{"compound": "Sr2AlO3F", "space_group": "P4/nmm", "method": "r²SCAN", "formation energy [eV atom⁻¹]": -3.43}
{"compound": "Na2MgGeO4", "space_group": "P2/c", "method": "r2SCAN+U", "formation energy [eV atom⁻¹]": -2.25}
{"compound": "P2-CoNaO2", "space_group": "P63/mmc", "method": "r2SCANh", "formation energy [eV atom⁻¹]": -1.62}
{"compound": "Ni4CaB", "space_group": "P6/mmm", "method": "r²SCAN", "formation energy [eV atom⁻¹]": -0.28}
{"compound": "Sn3Te2S", "space_group": "P-3m1", "method": "r2SCAN+rVV10", "formation energy [eV atom⁻¹]": -0.31}
{"compound": "ScHf2N", "space_group": "Cmmm", "method": "r²SCAN", "formation energy [eV atom⁻¹]": -0.97}
{"compound": "Ca5V3O12", "space_group": "Pnma", "method": "r²SCAN", "formation energy [eV atom⁻¹]": -3.09}
{"compound": "Ir3Zr5", "space_group": "P63/mcm", "method": "r²SCAN", "formation energy [eV atom⁻¹]": -0.81}
{"compound": "HgK2GeTe4", "space_group": "I-42m", "method": "r2SCAN+rVV10", "formation energy [eV atom⁻¹]": -0.63}
{"compound": "Rb3DyO3", "space_group": "C2/m", "method": "r2SCAN+rVV10", "formation energy [eV atom⁻¹]": -2.14}
{"compound": "Cd2Si2As3P", "space_group": "C2", "method": "HSE", "formation energy [eV atom⁻¹]": -0.21}
{"compound": "cubic Laves phase Co2Lu", "method": "r²SCAN", "formation energy [eV atom⁻¹]": -0.20}
{"compound": "CrF4", "space_group": "C2/c", "method": "r2SCAN+U", "formation energy [eV atom⁻¹]": -2.61, "measured": "CrF4 (phase not stated): formation enthalpy -298 kcal/mol (298 K)"}
{"compound": "Ag2LiCl3", "space_group": "Cmc21", "method": "r²SCAN", "formation energy [eV atom⁻¹]": -1.09}
{"compound": "Ga2TaTi3N2", "space_group": "P3m1", "method": "r²SCAN", "formation energy [eV atom⁻¹]": -1.18}
{"compound": "IrFe4", "space_group": "I4/m", "method": "r²SCAN", "formation energy [eV atom⁻¹]": -0.13}
{"compound": "NiIrO4", "space_group": "Cmmm", "method": "r²SCAN", "formation energy [eV atom⁻¹]": -0.96}
{"compound": "BeCu2GeSe4", "space_group": "I-4", "method": "r²SCAN", "formation energy [eV atom⁻¹]": -0.46}
{"compound": "Co3Ca5Si4O16", "space_group": "P-1", "method": "r2SCAN+U", "formation energy [eV atom⁻¹]": -2.93}
{"compound": "Pb2TeO5", "space_group": "C2/c", "method": "r2SCAN+rVV10", "formation energy [eV atom⁻¹]": -1.33}
{"compound": "MnHf2Si2", "space_group": "C2/m", "method": "r²SCAN", "formation energy [eV atom⁻¹]": -0.73}
{"compound": "VLiHP3O10", "space_group": "Pca21", "method": "r2SCAN+U+rVV10", "formation energy [eV atom⁻¹]": -2.33}
{"compound": "AuSrBaN", "space_group": "R3m", "method": "r²SCAN", "formation energy [eV atom⁻¹]": -0.71}
{"compound": "Ta2HoN4", "space_group": "Cmcm", "method": "r²SCAN", "formation energy [eV atom⁻¹]": -1.59}
{"compound": "Co4H", "space_group": "P-3m1", "method": "r²SCAN", "formation energy [eV atom⁻¹]": 0.05}
{"compound": "CsLiY2S4", "space_group": "Cmcm", "method": "r2SCAN+rVV10", "formation energy [eV atom⁻¹]": -2.14}
{"compound": "ordered Sn0.25Ge0.75Te", "space_group": "R3m", "method": "r2SCAN+rVV10", "formation energy [eV atom⁻¹]": -0.09}
{"compound": "Ca5Al2Sb6", "space_group": "Pbam", "method": "r2SCAN+rVV10", "formation energy [eV atom⁻¹]": -0.95}
{"compound": "K2GeOS2", "space_group": "P-1", "method": "r²SCAN", "formation energy [eV atom⁻¹]": -1.42}
{"compound": "Ti2Sc2O7", "space_group": "C2/m", "method": "r²SCAN", "formation energy [eV atom⁻¹]": -3.56}
{"compound": "Ag3SrSb2", "space_group": "P-3m1", "method": "r²SCAN", "formation energy [eV atom⁻¹]": -0.36}
{"compound": "VY3Li4O8", "space_group": "C2", "method": "r2SCAN+U", "formation energy [eV atom⁻¹]": -3.00}